compound, system, functional, remark, mode-averaged phonon-defect scattering rate at ν = 2 THz [ns⁻¹], mode-averaged phonon-defect scattering rate at ν = 3 THz [ns⁻¹], mode-averaged phonon-defect scattering rate at ν = 4 THz [ns⁻¹], mode-averaged phonon-defect scattering rate at ν = 6 THz [ns⁻¹], mode-averaged phonon-defect scattering rate at ν = 8 THz [ns⁻¹], mode-averaged phonon-defect scattering rate at ν = 12 THz [ns⁻¹]
4H-SiC, "O-for-C substitution (OC), polytype: 4H, site: C (hexagonal), charge: +1, unpaired electrons: 1, defect conc.: 1E20/cm³, free-carrier scattering: not included", r2SCAN + T-matrix and Boltzmann transport, this method missed its lab check on dopants that give free carriers; the defect's scattering is probably a little low; leaves out scattering by the defect's spin or reorientation, 0.33, 2.0, 8.3, 150, 130, 87